DFT results

When the reaction HCl + Ti(OH)2(OOH)(NHTi(OH)3) → TiCl(OH)2(OOH) + Ti(OH)3(NH2) in aqueous solution (undissociated solutes at 1 mol L⁻¹ in pure water, no explicit solvent molecules) is calculated with PBE0-D3(BJ)/SMD//B3LYP-D4 (remark: checked against only a few measurements), the Gibbs energy of reaction at 25 °C is -79.9 kJ/mol.
When the reaction HCl + Si(OH)3(OGe(OH)3) → Si(OH)4 + GeCl(OH)3 in aqueous solution (undissociated solutes at 1 mol L⁻¹ in pure water, no explicit solvent molecules) is calculated with LC-ωPBE-D3(BJ)/SMD//B3LYP-D4 (remark: checked against only a few measurements), the Gibbs energy of reaction at 25 °C is -28.2 kJ/mol.
When the reaction Si(CH3)3(NHSi(NH2)3) + H2O = Si(CH3)3(NH2) + Si(OH)(NH2)3 (aqueous, as written) (undissociated solutes at 1 mol L⁻¹ in pure water, no explicit solvent molecules) is calculated with LC-ωPBE-D3(BJ)/SMD//B3LYP-D4 (remark: checked against only a few measurements), the Gibbs energy of reaction at 25 °C is -37.1 kJ/mol.
We ran ωB97M-V/SMD//B3LYP-D4 on the reaction Cl2 + Si(OH)2(GeH3)2 → SiCl(OH)2(GeH3) + GeH3Cl in aqueous solution (undissociated solutes at 1 mol L⁻¹ in pure water, no explicit solvent molecules) (remark: checked against only a few measurements) and found that its Gibbs energy of reaction at 25 °C is -364.3 kJ/mol and its electronic energy of reaction is -365.4 kJ/mol.
We ran DLPNO-CCSD(T)/CBS//B3LYP-D4 plus ωB97M-V/SMD solvation on the reaction H2O2 + GeH(GeH3)2(SiH3) → H2O + Ge(OH)(GeH3)2(SiH3) in aqueous solution (undissociated solutes at 1 mol L⁻¹ in pure water, no explicit solvent molecules) (remark: checked against only a few measurements) and found that its Gibbs energy of reaction at 25 °C is -355.1 kJ/mol.
We ran ωB97M-V/SMD//B3LYP-D4 on the reaction CH3C(O)OOH + SiH3(GeH3) → CH3COOH + SiH2(OH)(GeH3) in aqueous solution (undissociated solutes at 1 mol L⁻¹ in pure water, no explicit solvent molecules) (remark: checked against only a few measurements) and found that its Gibbs energy of reaction at 25 °C is -410.6 kJ/mol and its electronic energy of reaction is -419.2 kJ/mol.
When the aqueous reaction H2O + H8O13Si8 (SMILES O[Si]12O[SiH]3O[SiH]4O[SiH]5O[SiH](O3)O[SiH](O[SiH](O5)O[SiH](O4)O1)O2) → H10O14Si8 (SMILES O[SiH]1O[SiH]2O[SiH]3O[SiH](O1)O[SiH]1O[SiH](O3)O[SiH](O2)O[Si](O)(O)O1) (undissociated molecules at 1 mol/L in pure water, no explicit solvent) is calculated with r2SCAN-D4/SMD//B3LYP-D4 (remark: checked against only a few measurements), the Gibbs energy of reaction at 25 °C is 18.2 kJ/mol.
We ran PBE0-D3(BJ)/SMD//B3LYP-D4 on the reaction HCl + GeCl(OH)2(OGeH3) → GeH3(OH) + GeCl2(OH)2 in aqueous solution (undissociated solutes at 1 mol L⁻¹ in pure water, no explicit solvent molecules) (remark: checked against only a few measurements) and found that its Gibbs energy of reaction at 25 °C is -30.9 kJ/mol.
When the aqueous reaction Br2 + Te(GeH3)(GeH2OH) → TeBr(GeH3) + GeH2Br(OH) (undissociated molecules at 1 mol/L in pure water, no explicit solvent) is calculated with r2SCAN-D4/SMD//B3LYP-D4 (remark: checked against only a few measurements), the Gibbs energy of reaction at 25 °C is -149.0 kJ/mol.
When the reaction HF + Ge(OH)2(GeH3)2 → GeH4 + GeF(OH)2(GeH3) in aqueous solution (undissociated solutes at 1 mol L⁻¹ in pure water, no explicit solvent molecules) is calculated with r2SCAN-D4/SMD//B3LYP-D4 (remark: checked against only a few measurements; the continuum hydrates HF too weakly), the Gibbs energy of reaction at 25 °C is -58.6 kJ/mol.
When the reaction H2O2 + SiH2(OH)(SiH3) → H2O + SiH2(OH)(OSiH3) in aqueous solution (undissociated solutes at 1 mol L⁻¹ in pure water, no explicit solvent molecules) is calculated with ωB97M-V/SMD//B3LYP-D4 (remark: checked against only a few measurements), the Gibbs energy of reaction at 25 °C is -537.0 kJ/mol and the electronic energy of reaction is -553.7 kJ/mol.
When the aqueous reaction H2O2 + Ge(GeH3)4 → H2O + Ge(GeH3)3(OGeH3) (undissociated molecules at 1 mol/L in pure water, no explicit solvent) is calculated with PBE0-D3(BJ)/SMD//B3LYP-D4 (remark: checked against only a few measurements), the Gibbs energy of reaction at 25 °C is -312.3 kJ/mol.
When the aqueous reaction H2O + SiCl(OH)2(NHSiH3) → SiH3(NH2) + SiCl(OH)3 (undissociated molecules at 1 mol/L in pure water, no explicit solvent) is calculated with r2SCAN-D4/SMD//B3LYP-D4 (remark: checked against only a few measurements), the Gibbs energy of reaction at 25 °C is -37.3 kJ/mol.
When the reaction Si(CH3)(OSiH3)3 + H2O2 → Si(CH3)(OOH)(OSiH3)2 + SiH3(OH) in aqueous solution (undissociated solutes at 1 mol L⁻¹ in pure water, no explicit solvent molecules) is calculated with PBE0-D3(BJ)/SMD//B3LYP-D4 (remark: checked against only a few measurements), the Gibbs energy of reaction at 25 °C is 31.3 kJ/mol.
When the aqueous reaction HF + H10N6OSi4 (SMILES O[Si]12N[SiH]3N[SiH](N[SiH](N3)N1)N2) → H11FN6OSi4 (SMILES N[SiH]1N[SiH]2N[SiH](N1)N[Si](O)(F)N2) (undissociated molecules at 1 mol/L in pure water, no explicit solvent) is calculated with ωB97M-V/C-PCM//B3LYP-D4 (remark: checked against only a few measurements), the Gibbs energy of reaction at 25 °C is -122.8 kJ/mol.
We ran DLPNO-CCSD(T)/CBS//B3LYP-D4 plus ωB97M-V/SMD solvation on the reaction H2O + Ge(SiH3)4 → Ge(OH)(SiH3)3 + SiH4 in aqueous solution (undissociated solutes at 1 mol L⁻¹ in pure water, no explicit solvent molecules) (remark: checked against only a few measurements) and found that its Gibbs energy of reaction at 25 °C is 25.6 kJ/mol.
When the reaction Si(OH)(NH2)3 + H2O → NH3 + Si(OH)2(NH2)2 in aqueous solution (undissociated solutes at 1 mol L⁻¹ in pure water, no explicit solvent molecules) is calculated with ωB97M-V/C-PCM//B3LYP-D4 (remark: checked against only a few measurements), the Gibbs energy of reaction at 25 °C is -55.1 kJ/mol.
When the aqueous reaction HF + GeF(GeH3)3 → GeF2(GeH3)2 + GeH4 (undissociated molecules at 1 mol/L in pure water, no explicit solvent) is calculated with ωB97M-V/SMD//B3LYP-D4 (remark: checked against only a few measurements; the continuum hydrates HF too weakly), the Gibbs energy of reaction at 25 °C is -41.6 kJ/mol and the electronic energy of reaction is -31.0 kJ/mol.
We ran DLPNO-CCSD(T)/CBS//B3LYP-D4 plus ωB97M-V/SMD solvation on the aqueous reaction NH3 + SiH(SiH3)3 → SiH(NH2)(SiH3)2 + SiH4 (undissociated molecules at 1 mol/L in pure water, no explicit solvent) (remark: checked against only a few measurements) and found that its Gibbs energy of reaction at 25 °C is -18.1 kJ/mol.
We ran PBE0-D3(BJ)/SMD//B3LYP-D4 on the aqueous reaction HCl + [Al(OH)3(NH2)]⁻ → NH3 + [AlCl(OH)3]⁻ (undissociated molecules at 1 mol/L in pure water, no explicit solvent) (remark: checked against only a few measurements) and found that its Gibbs energy of reaction at 25 °C is -128.9 kJ/mol.
When the reaction HF + SnH3(GeH3) → GeH3F + SnH4 in aqueous solution (undissociated solutes at 1 mol L⁻¹ in pure water, no explicit solvent molecules) is calculated with ωB97M-V/SMD//B3LYP-D4 (remark: checked against only a few measurements; the continuum hydrates HF too weakly), the Gibbs energy of reaction at 25 °C is -15.0 kJ/mol and the electronic energy of reaction is -6.0 kJ/mol.
When the reaction NH3 + SiF2(OH)(OSiH3) → SiF2(OH)(NH2) + SiH3(OH) in aqueous solution (undissociated solutes at 1 mol L⁻¹ in pure water, no explicit solvent molecules) is calculated with r2SCAN-D4/SMD//B3LYP-D4 (remark: checked against only a few measurements), the Gibbs energy of reaction at 25 °C is 40.1 kJ/mol.
We ran LC-ωPBE-D3(BJ)/SMD//B3LYP-D4 on the reaction SiCl4 + HF → HCl + SiFCl3 in aqueous solution (undissociated solutes at 1 mol L⁻¹ in pure water, no explicit solvent molecules) (remark: checked against only a few measurements; the continuum hydrates HF too weakly) and found that its Gibbs energy of reaction at 25 °C is -38.5 kJ/mol.
We ran DLPNO-CCSD(T)/CBS//B3LYP-D4 plus ωB97M-V/SMD solvation on the aqueous reaction H2O2 + In(OH)2(AsH2)(H2O) → H2O + In(OH)2(OAsH2)(H2O) (undissociated molecules at 1 mol/L in pure water, no explicit solvent) (remark: checked against only a few measurements) and found that its Gibbs energy of reaction at 25 °C is -273.3 kJ/mol.
When the reaction H2O + Si(OH)3(OSiH3) → SiH3(OH) + Si(OH)4 in aqueous solution (undissociated solutes at 1 mol L⁻¹ in pure water, no explicit solvent molecules) is calculated with LC-ωPBE-D3(BJ)/SMD//B3LYP-D4 (remark: checked against only a few measurements), the Gibbs energy of reaction at 25 °C is 6.6 kJ/mol.
We ran LC-ωPBE-D3(BJ)/SMD//B3LYP-D4 on the aqueous reaction NH3 + Ge(OH)2(SiH3)2 → Ge(OH)2(NH2)(SiH3) + SiH4 (undissociated molecules at 1 mol/L in pure water, no explicit solvent) (remark: checked against only a few measurements) and found that its Gibbs energy of reaction at 25 °C is -7.4 kJ/mol.
When the reaction SiH2F(GeH3) + H2O2 → H2O + SiHF(OH)(GeH3) in aqueous solution (undissociated solutes at 1 mol L⁻¹ in pure water, no explicit solvent molecules) is calculated with ωB97M-V/C-PCM//B3LYP-D4 (remark: checked against only a few measurements), the Gibbs energy of reaction at 25 °C is -437.3 kJ/mol.
When the reaction SiF3(CH2SiH3) + H2O → SiH3(CH3) + SiF3(OH) in aqueous solution (undissociated solutes at 1 mol L⁻¹ in pure water, no explicit solvent molecules) is calculated with ωB97M-V/C-PCM//B3LYP-D4 (remark: checked against only a few measurements), the Gibbs energy of reaction at 25 °C is -88.9 kJ/mol.
When the reaction Br2 + GaCl2(AsH2)(H2O) → AsH2Br + GaBrCl2(H2O) in aqueous solution (undissociated solutes at 1 mol L⁻¹ in pure water, no explicit solvent molecules) is calculated with ωB97M-V/SMD//B3LYP-D4 (remark: checked against only a few measurements), the Gibbs energy of reaction at 25 °C is -205.1 kJ/mol and the electronic energy of reaction is -205.1 kJ/mol.
We ran ωB97M-V/SMD//B3LYP-D4 on the reaction Cl2 + SiH2(SiH3)2 → SiH3Cl + SiH2Cl(SiH3) in aqueous solution (undissociated solutes at 1 mol L⁻¹ in pure water, no explicit solvent molecules) (remark: checked against only a few measurements) and found that its Gibbs energy of reaction at 25 °C is -355.1 kJ/mol and its electronic energy of reaction is -356.7 kJ/mol.
When the reaction Si(CH3)3(OSi(OH)3) + NH2OH = Si(CH3)3(ONH2) + Si(OH)4 (aqueous, as written) (undissociated solutes at 1 mol L⁻¹ in pure water, no explicit solvent molecules) is calculated with r2SCAN-D4/SMD//B3LYP-D4 (remark: checked against only a few measurements), the Gibbs energy of reaction at 25 °C is 14.6 kJ/mol.
When the aqueous reaction H2O + AlCl2(AsH2)(H2O) → AsH3 + AlCl2(OH)(H2O) (undissociated molecules at 1 mol/L in pure water, no explicit solvent) is calculated with LC-ωPBE-D3(BJ)/SMD//B3LYP-D4 (remark: checked against only a few measurements), the Gibbs energy of reaction at 25 °C is -74.2 kJ/mol.